DFT results

antipolar Hf0.5Zr0.5O2 (orthorhombic, Pbca, No. 61) with site occupancies of 6.25% Y (cation) and 3.12% H (anion) (stress-free, one quasi-random Hf15Zr15Y2O62H2 cell) was studied in r2SCAN+rVV10, where its average Bader charge per Y atom equals 2.23 e, its average Bader charge per Hf atom equals 2.72 e, its average Bader charge per Zr atom equals 2.69 e, its average Bader charge per O atom equals -1.36 e and its average Bader charge per H atom equals -0.66 e. orthorhombic antipolar Hf0.5Zr0.5O2 (space group No. 61, Pbca) containing yttrium on 3.12% and phosphorus on 3.12% of its cation sites (stress-free, one quasi-random Hf15Zr15YPO64 cell) was studied in r2SCAN+rVV10, where its average Bader charge per Y atom equals 2.25 e, its average Bader charge per Hf atom equals 2.73 e, its average Bader charge per Zr atom equals 2.69 e, its average Bader charge per P atom equals 3.83 e and its average Bader charge per O atom equals -1.36 e.